Computed values

corundum (aluminum(III) oxide), Si-H pair (Si_Al–Hᵢ), most stable configuration of each charge state by DFT-HSE06 (remark: not checked against measurements) -> formation energy change ΔE_form of the defect in charge state 0 for a -1.5% hydrostatic change in cell volume 151 meV, formation energy change ΔE_form of the defect in charge state 0 for a +1.5% hydrostatic change in cell volume -158 meV, formation energy at -2% (001) biaxial strain relative to the unstrained crystal, q = 0 607 meV, formation energy at +2% (001) biaxial strain relative to the unstrained crystal, q = 0 -576 meV, change in defect formation energy at -1% strain under uniaxial stress along [100] for charge state 0, most favorable orientation 39 meV, change in defect formation energy at +1% strain under uniaxial stress along [100] for charge state 0, most favorable orientation -211 meV
hafnon (hafnium(IV) silicate), vacancy-H pair (V_Hf–Hᵢ), most stable configuration of each charge state by DFT-HSE06 (remark: not checked against measurements) -> hydrostatic strain-induced shift in formation energy for charge state q = -1 at ΔV/V = -1.5%, with EF at the valence band maximum 81 meV, hydrostatic strain-induced shift in formation energy for charge state q = -1 at ΔV/V = +1.5%, with EF at the valence band maximum -136 meV, change in defect formation energy at -2% biaxial strain in the (001) plane for charge state -1, with the Fermi level at the VBM -98 meV, change in defect formation energy at +2% biaxial strain in the (001) plane for charge state -1, with the Fermi level at the VBM -232 meV, strain-induced shift in formation energy for the lowest-energy defect orientation, uniaxial stress along [100], -1% strain, q = -1, EF = E_VBM -60 meV, strain-induced shift in formation energy for the lowest-energy defect orientation, uniaxial stress along [100], +1% strain, q = -1, EF = E_VBM -92 meV
zinc-blende Si₀.₅Ge₀.₅ [F4̄3m, no. 216], Co atom occupying a Si lattice site (CoSi), ordered phase of the alloy, minimum-energy defect configuration at each q by DFT-HSE06 (remark: not checked against measurements) -> hydrostatic strain-induced shift in formation energy for charge state q = -1 at ΔV/V = -1.5%, with EF at the valence band maximum 6 meV, hydrostatic strain-induced shift in formation energy for charge state q = -1 at ΔV/V = +1.5%, with EF at the valence band maximum -10 meV, change in defect formation energy at -2% biaxial strain in the (001) plane, most favorable orientation, charge state -1, Fermi level at the VBM -210 meV, change in defect formation energy at +2% biaxial strain in the (001) plane, most favorable orientation, charge state -1, Fermi level at the VBM -340 meV, strain-induced shift in formation energy for the lowest-energy defect orientation, uniaxial stress along [110], -1% strain, q = -1, EF = E_VBM -138 meV, strain-induced shift in formation energy for the lowest-energy defect orientation, uniaxial stress along [110], +1% strain, q = -1, EF = E_VBM -80 meV
β-Si3N4 [P63/m], Mg on Si's site next to interstitial O, in its lowest form at each charge by DFT-HSE06 (remark: not checked against measurements) -> hydrostatic strain-induced shift in formation energy for charge state q = -2 at ΔV/V = -1.5%, with EF at the valence band maximum 268 meV, hydrostatic strain-induced shift in formation energy for charge state q = -2 at ΔV/V = +1.5%, with EF at the valence band maximum -272 meV, change in defect formation energy at -2% biaxial strain in the (001) plane for charge state -2, with the Fermi level at the VBM 302 meV, change in defect formation energy at +2% biaxial strain in the (001) plane for charge state -2, with the Fermi level at the VBM -366 meV, strain-induced shift in formation energy for the lowest-energy defect orientation, uniaxial stress along [100], -1% strain, q = -2, EF = E_VBM -38 meV, strain-induced shift in formation energy for the lowest-energy defect orientation, uniaxial stress along [100], +1% strain, q = -2, EF = E_VBM -139 meV
diamond cubic elemental silicon [Fd3̄m, no. 227], B-Fe pair (B_Si–Feᵢ), most stable configuration of each charge state by DFT-HSE06 -> hydrostatic strain-induced shift in formation energy for charge state q = +1 at ΔV/V = -1.5%, with EF at the valence band maximum -89 meV, hydrostatic strain-induced shift in formation energy for charge state q = +1 at ΔV/V = +1.5%, with EF at the valence band maximum 85 meV, strain-induced shift in formation energy for the lowest-energy defect orientation, uniaxial stress along [110], -1% strain, q = +1, EF = E_VBM 23 meV, strain-induced shift in formation energy for the lowest-energy defect orientation, uniaxial stress along [110], +1% strain, q = +1, EF = E_VBM 61 meV
BN [F-43m], vacancy of B next to a vacancy of N, in its lowest form at each charge by DFT-HSE06 (remark: not checked against measurements) -> hydrostatic strain-induced shift in formation energy for charge state q = -2 at ΔV/V = -1.5%, with EF at the valence band maximum -20 meV, hydrostatic strain-induced shift in formation energy for charge state q = -2 at ΔV/V = +1.5%, with EF at the valence band maximum -1 meV, change in defect formation energy at -2% biaxial strain in the (001) plane, most favorable orientation, charge state -2, Fermi level at the VBM -338 meV, change in defect formation energy at +2% biaxial strain in the (001) plane, most favorable orientation, charge state -2, Fermi level at the VBM -442 meV, strain-induced shift in formation energy for the lowest-energy defect orientation, uniaxial stress along [110], -1% strain, q = -2, EF = E_VBM -133 meV, strain-induced shift in formation energy for the lowest-energy defect orientation, uniaxial stress along [110], +1% strain, q = -2, EF = E_VBM -103 meV
monoclinic hafnium(IV) oxide [P2₁/c, no. 14], Ag atom occupying a Hf lattice site (AgHf), most stable configuration of each charge state by DFT-HSE06 (remark: not checked against measurements) -> hydrostatic strain-induced shift in formation energy for charge state q = -1 at ΔV/V = -1.5%, with EF at the valence band maximum 65 meV, hydrostatic strain-induced shift in formation energy for charge state q = -1 at ΔV/V = +1.5%, with EF at the valence band maximum -77 meV, change in defect formation energy at -2% biaxial strain in the (001) plane for charge state -1, with the Fermi level at the VBM 335 meV, change in defect formation energy at +2% biaxial strain in the (001) plane for charge state -1, with the Fermi level at the VBM -269 meV, ΔEf (q = -1, EF = E_VBM) at -1% strain under uniaxial stress along [100] 22 meV, ΔEf (q = -1, EF = E_VBM) at +1% strain under uniaxial stress along [100] -34 meV
ordered Hf₀.₅Zr₀.₅O₂ [Pc, no. 7], C-Si pair (CO–SiHf), ordered phase of the alloy, minimum-energy defect configuration at each q by DFT-HSE06 (remark: not checked against measurements) -> hydrostatic strain-induced shift in formation energy for charge state q = +2 at ΔV/V = -1.5%, with EF at the valence band maximum -50 meV, hydrostatic strain-induced shift in formation energy for charge state q = +2 at ΔV/V = +1.5%, with EF at the valence band maximum 15 meV, change in defect formation energy at -2% biaxial strain in the (001) plane for charge state +2, with the Fermi level at the VBM -340 meV, ΔEf (q = +2, EF = E_VBM) at -1% strain under uniaxial stress along [100] 9 meV, ΔEf (q = +2, EF = E_VBM) at +1% strain under uniaxial stress along [100] -28 meV
4H-carborundum, O interstitial (Oᵢ), most stable configuration of each charge state by DFT-HSE06 (remark: not checked against measurements) -> hydrostatic strain-induced shift in formation energy for charge state q = +1 at ΔV/V = -1.5%, with EF at the valence band maximum 220 meV, hydrostatic strain-induced shift in formation energy for charge state q = +1 at ΔV/V = +1.5%, with EF at the valence band maximum -213 meV, change in defect formation energy at +2% biaxial strain in the (001) plane for charge state +1, with the Fermi level at the VBM -406 meV, strain-induced shift in formation energy for the lowest-energy defect orientation, uniaxial stress along [100], -1% strain, q = +1, EF = E_VBM 52 meV, strain-induced shift in formation energy for the lowest-energy defect orientation, uniaxial stress along [100], +1% strain, q = +1, EF = E_VBM -124 meV
wurtzite AlN [P63mc], As on Al's site, in its lowest form at each charge by DFT-HSE06 (remark: not checked against measurements) -> formation energy change ΔE_form of the defect in charge state 0 for a -1.5% hydrostatic change in cell volume 142 meV, formation energy change ΔE_form of the defect in charge state 0 for a +1.5% hydrostatic change in cell volume -142 meV, formation energy at -2% (001) biaxial strain relative to the unstrained crystal, q = 0 4 meV, formation energy at +2% (001) biaxial strain relative to the unstrained crystal, q = 0 -31 meV, change in defect formation energy at -1% strain under uniaxial stress along [100] for charge state 0, most favorable orientation 0 meV, change in defect formation energy at +1% strain under uniaxial stress along [100] for charge state 0, most favorable orientation -6 meV
zinc-blende GaAs [F-43m], Cl on As's site, in its lowest form at each charge by DFT-HSE06 -> hydrostatic strain-induced shift in formation energy for charge state q = +2 at ΔV/V = -1.5%, with EF at the valence band maximum 86 meV, hydrostatic strain-induced shift in formation energy for charge state q = +2 at ΔV/V = +1.5%, with EF at the valence band maximum -86 meV, change in defect formation energy at -2% biaxial strain in the (001) plane, most favorable orientation, charge state +2, Fermi level at the VBM 276 meV, change in defect formation energy at +2% biaxial strain in the (001) plane, most favorable orientation, charge state +2, Fermi level at the VBM 129 meV, strain-induced shift in formation energy for the lowest-energy defect orientation, uniaxial stress along [110], -1% strain, q = +2, EF = E_VBM 147 meV, strain-induced shift in formation energy for the lowest-energy defect orientation, uniaxial stress along [110], +1% strain, q = +2, EF = E_VBM 32 meV
Si2N2O [Cmc21], F on O's site next to a vacancy of Si, in its lowest form at each charge by DFT-HSE06 (remark: the supercell may bias an open shell's anisotropy; not checked against measurements) -> hydrostatic strain-induced shift in formation energy for charge state q = -1 at ΔV/V = -1.5%, with EF at the valence band maximum 54 meV, hydrostatic strain-induced shift in formation energy for charge state q = -1 at ΔV/V = +1.5%, with EF at the valence band maximum -76 meV, change in defect formation energy at -2% biaxial strain in the (001) plane for charge state -1, with the Fermi level at the VBM 84 meV, change in defect formation energy at +2% biaxial strain in the (001) plane for charge state -1, with the Fermi level at the VBM -306 meV, ΔEf (q = -1, EF = E_VBM) at -1% strain under uniaxial stress along [100] 59 meV, ΔEf (q = -1, EF = E_VBM) at +1% strain under uniaxial stress along [100] -82 meV
indium gallium zinc oxide [P2/m, no. 10], Au atom occupying a Ga lattice site (AuGa), ordered-cation model, ground-state structure for each q by DFT-HSE06 (remark: not checked against measurements) -> formation energy change ΔE_form of the defect in charge state 0 for a -1.5% hydrostatic change in cell volume 136 meV, formation energy change ΔE_form of the defect in charge state 0 for a +1.5% hydrostatic change in cell volume -138 meV, formation energy at -2% (001) biaxial strain relative to the unstrained crystal, q = 0 314 meV, formation energy at +2% (001) biaxial strain relative to the unstrained crystal, q = 0 -269 meV, ΔEf (q = 0) at -1% strain under uniaxial stress along [100] -4 meV, ΔEf (q = 0) at +1% strain under uniaxial stress along [100] 3 meV
m-zirconium(IV) oxide, Cl-F pair (ClO–FO), most stable configuration of each charge state by DFT-HSE06 (remark: not checked against measurements) -> hydrostatic strain-induced shift in formation energy for charge state q = +2 at ΔV/V = -1.5%, with EF at the valence band maximum 69 meV, hydrostatic strain-induced shift in formation energy for charge state q = +2 at ΔV/V = +1.5%, with EF at the valence band maximum -132 meV, change in defect formation energy at -2% biaxial strain in the (001) plane for charge state +2, with the Fermi level at the VBM 361 meV, change in defect formation energy at +2% biaxial strain in the (001) plane for charge state +2, with the Fermi level at the VBM -414 meV, ΔEf (q = +2, EF = E_VBM) at -1% strain under uniaxial stress along [100] -50 meV, ΔEf (q = +2, EF = E_VBM) at +1% strain under uniaxial stress along [100] 34 meV
hcp Co [P63/mmc], Li on Co's site by RPBE (remark: this method missed its lab check) -> change in defect formation energy at -1.5% volumetric strain under hydrostatic deformation 6 meV, change in defect formation energy at +1.5% volumetric strain under hydrostatic deformation -11 meV, formation energy relative to the unstrained crystal at -2% biaxial strain in the (001) plane -23 meV, formation energy relative to the unstrained crystal at +2% biaxial strain in the (001) plane -26 meV, change in defect formation energy at -1% strain under uniaxial stress along [100] -3 meV, change in defect formation energy at +1% strain under uniaxial stress along [100] -3 meV
wurtzite ZnO [P63mc], As on O's site, in its lowest form at each charge by DFT-HSE06 (remark: not checked against measurements) -> formation energy change ΔE_form of the defect in charge state 0 for a -1.5% hydrostatic change in cell volume 228 meV, formation energy change ΔE_form of the defect in charge state 0 for a +1.5% hydrostatic change in cell volume -224 meV, formation energy at -2% (001) biaxial strain relative to the unstrained crystal, q = 0 226 meV, formation energy at +2% (001) biaxial strain relative to the unstrained crystal, q = 0 -400 meV, change in defect formation energy at -1% strain under uniaxial stress along [100] for charge state 0, most favorable orientation 4 meV, change in defect formation energy at +1% strain under uniaxial stress along [100] for charge state 0, most favorable orientation -60 meV